Computed values

## OH-terminated amorphous SiO2 (4.1 OH nm⁻²), C atom (in C4H11OSi; bonded to 2 H, O and C) of the adsorbed product of the step O-H* + SiMe3(OEt) → O-SiMe2(OEt)* + CH4, coverage = 0.69/nm2
PBEsol ΔSCF on r2SCAN+rVV10 geometries results
remark: its lab check passed, but had no case like this; one small patch, and a learned potential made the glass; the surface is metastable, as it has a lower form; the product may have lower forms
C 1s binding energy (referenced to the vacuum level of the adsorbate-free surface, calibrated to one measured line): 291.99 eV